First-principles data

| crystal | space group | method | result |
|---|---|---|---|
| K2AuPO4 | P21/m | r²SCAN | V_zz(P) -3.71 ×10²¹ V/m²; EFG asymmetry parameter η at the P site 0.79 |
| KSr2NpO5 | Immm | r²SCAN+U | V_zz(K) 2.51 ×10²¹ V/m²; EFG asymmetry parameter η at the K site 0.04; absolute value of eQV_zz/h at the potassium nucleus 3.65 MHz; maximum potassium nuclear quadrupole resonance (NQR) frequency 1.83 MHz; V_zz(Sr) 6.52 ×10²¹ V/m²; EFG asymmetry parameter η at the Sr site 0.67 |
| Tl2O3 | R-3c | r²SCAN | V_zz(Tl) 12.5 ×10²¹ V/m²; EFG asymmetry parameter η at the Tl site 0.00; V_zz(O) -5.97 ×10²¹ V/m²; EFG asymmetry parameter η at the O site 0.53; absolute value of eQV_zz/h at the oxygen nucleus 3.69 MHz; maximum oxygen nuclear quadrupole resonance (NQR) frequency 1.06 MHz |
| Zn3V2TeO10 | P21/c | r²SCAN | V_zz(Te) -49.8 ×10²¹ V/m²; EFG asymmetry parameter η at the Te site 0.31 |
| V2RuPt2 | C2/m | r²SCAN | V_zz(V) 1.32 ×10²¹ V/m²; EFG asymmetry parameter η at the V site 0.15; absolute value of eQV_zz/h at the vanadium nucleus 1.66 MHz; maximum vanadium nuclear quadrupole resonance (NQR) frequency 0.356 MHz; V_zz(Ru) -7.07 ×10²¹ V/m²; EFG asymmetry parameter η at the Ru site 0.87 |
| Na2YScO4 | P2/m | r²SCAN | V_zz(Y) 8.72 ×10²¹ V/m²; EFG asymmetry parameter η at the Y site 0.44; V_zz(Sc) 2.55 ×10²¹ V/m²; EFG asymmetry parameter η at the Sc site 0.10; absolute value of eQV_zz/h at the scandium nucleus 13.6 MHz; maximum scandium nuclear quadrupole resonance (NQR) frequency 2.91 MHz |
| LaP2 | P21/c | r²SCAN | V_zz(La) -6.96 ×10²¹ V/m²; EFG asymmetry parameter η at the La site 1; absolute value of eQV_zz/h at the lanthanum nucleus 34.7 MHz; maximum lanthanum nuclear quadrupole resonance (NQR) frequency 6.63 MHz |
| HfZrSi2 | P21/m | r²SCAN | V_zz(Hf) -3.58 ×10²¹ V/m²; EFG asymmetry parameter η at the Hf site 0.60; absolute value of eQV_zz/h at the hafnium nucleus 292 MHz; maximum hafnium nuclear quadrupole resonance (NQR) frequency 60.2 MHz; V_zz(Zr) -1.72 ×10²¹ V/m²; EFG asymmetry parameter η at the Zr site 0.14 |
| Na3Tl3ZnBr8 | R-3m | r²SCAN+rVV10 | V_zz(Na) 0.32 ×10²¹ V/m²; EFG asymmetry parameter η at the Na site 0.32; absolute value of eQV_zz/h at the sodium nucleus 0.802 MHz; maximum sodium nuclear quadrupole resonance (NQR) frequency 0.408 MHz; V_zz(Tl) -8.47 ×10²¹ V/m²; EFG asymmetry parameter η at the Tl site 0.51 |
| CaIr2Sb2 | P4/nmm | r²SCAN | V_zz(Ca) 0.75 ×10²¹ V/m²; EFG asymmetry parameter η at the Ca site 0.00; absolute value of eQV_zz/h at the calcium nucleus 0.740 MHz; maximum calcium nuclear quadrupole resonance (NQR) frequency 0.159 MHz |
| PrSn3 | Pm-3m | r²SCAN | V_zz(Pr) 0.00 ×10²¹ V/m²; V_zz(Sn) 16.1 ×10²¹ V/m²; EFG asymmetry parameter η at the Sn site 0.00 |
| V3Fe4Al | Pmmm | r²SCAN | V_zz(Al) 1.40 ×10²¹ V/m²; EFG asymmetry parameter η at the Al site 0.46; absolute value of eQV_zz/h at the aluminum nucleus 4.95 MHz; maximum aluminum nuclear quadrupole resonance (NQR) frequency 1.43 MHz |
| Na2Li3CuO4 | C2/m | r²SCAN | V_zz(Na) -2.32 ×10²¹ V/m²; EFG asymmetry parameter η at the Na site 0.32; absolute value of eQV_zz/h at the sodium nucleus 5.82 MHz; maximum sodium nuclear quadrupole resonance (NQR) frequency 2.96 MHz; V_zz(Cu) -7.90 ×10²¹ V/m²; EFG asymmetry parameter η at the Cu site 0.03 |
| TlSrBr3 | P21/m | r²SCAN+rVV10 | V_zz(Tl) -4.60 ×10²¹ V/m²; EFG asymmetry parameter η at the Tl site 0.85; V_zz(Sr) 2.69 ×10²¹ V/m²; EFG asymmetry parameter η at the Sr site 0.12; absolute value of eQV_zz/h at the strontium nucleus 19.8 MHz; maximum strontium nuclear quadrupole resonance (NQR) frequency 3.30 MHz |
| Ba2GaSiP | P21/m | r²SCAN+rVV10 | V_zz(Ga) 13.1 ×10²¹ V/m²; EFG asymmetry parameter η at the Ga site 0.20; absolute value of eQV_zz/h at the gallium nucleus 54.2 MHz; maximum gallium nuclear quadrupole resonance (NQR) frequency 27.3 MHz; V_zz(Si) 1.24 ×10²¹ V/m²; EFG asymmetry parameter η at the Si site 0.92 |
| BaSrMgNbO6 | F-43m | r²SCAN | V_zz(Ba) 0.00 ×10²¹ V/m²; V_zz(Sr) 0.00 ×10²¹ V/m²; V_zz(Mg) 0.00 ×10²¹ V/m²; V_zz(Nb) 0.00 ×10²¹ V/m²; V_zz(O) -2.84 ×10²¹ V/m²; EFG asymmetry parameter η at the O site 0.68 |
| MgFeRh14 | P4/mmm | r²SCAN | V_zz(Mg) 0.08 ×10²¹ V/m²; EFG asymmetry parameter η at the Mg site 0.00; absolute value of eQV_zz/h at the magnesium nucleus 0.371 MHz; maximum magnesium nuclear quadrupole resonance (NQR) frequency 0.111 MHz; V_zz(Fe) -0.65 ×10²¹ V/m²; EFG asymmetry parameter η at the Fe site 0.00 |
| RbCuHfSe2S | Cmcm | r²SCAN | V_zz(Se) 5.25 ×10²¹ V/m²; EFG asymmetry parameter η at the Se site 0.63; V_zz(S) -2.29 ×10²¹ V/m²; EFG asymmetry parameter η at the S site 0.73; absolute value of eQV_zz/h at the sulfur nucleus 3.84 MHz; maximum sulfur nuclear quadrupole resonance (NQR) frequency 2.08 MHz |
| CaCdAsH | R-3m | r²SCAN | V_zz(Cd) -0.35 ×10²¹ V/m²; EFG asymmetry parameter η at the Cd site 0.00; V_zz(As) -8.28 ×10²¹ V/m²; EFG asymmetry parameter η at the As site 0.00; absolute value of eQV_zz/h at the arsenic nucleus 62.3 MHz; maximum arsenic nuclear quadrupole resonance (NQR) frequency 31.1 MHz |
| Ca3LuSb3 | Cc | r²SCAN+rVV10 | V_zz(Lu) -3.09 ×10²¹ V/m²; EFG asymmetry parameter η at the Lu site 0.55; absolute value of eQV_zz/h at the lutetium nucleus 261 MHz; maximum lutetium nuclear quadrupole resonance (NQR) frequency 54.2 MHz |
| Ti5CoGa4 | P4/mmm | r²SCAN | V_zz(Co) 0.41 ×10²¹ V/m²; EFG asymmetry parameter η at the Co site 0.00; absolute value of eQV_zz/h at the cobalt nucleus 4.15 MHz; maximum cobalt nuclear quadrupole resonance (NQR) frequency 0.888 MHz |
| SrAu2Ga | R-3m | r²SCAN | V_zz(Sr) -4.65 ×10²¹ V/m²; EFG asymmetry parameter η at the Sr site 0.00; absolute value of eQV_zz/h at the strontium nucleus 34.3 MHz; maximum strontium nuclear quadrupole resonance (NQR) frequency 5.71 MHz; V_zz(Ga) 8.00 ×10²¹ V/m²; EFG asymmetry parameter η at the Ga site 0.00 |
| BaSnTeO6 | P312 | r²SCAN | V_zz(Ba) -10.8 ×10²¹ V/m²; EFG asymmetry parameter η at the Ba site 0.00; absolute value of eQV_zz/h at the barium nucleus 61.4 MHz; maximum barium nuclear quadrupole resonance (NQR) frequency 30.7 MHz; V_zz(Sn) 5.18 ×10²¹ V/m²; EFG asymmetry parameter η at the Sn site 0.00 |
| BaY2In2 | P4/mbm | r²SCAN | V_zz(In) -13.8 ×10²¹ V/m²; EFG asymmetry parameter η at the In site 0.83; absolute value of eQV_zz/h at the indium nucleus 257 MHz; maximum indium nuclear quadrupole resonance (NQR) frequency 40.4 MHz |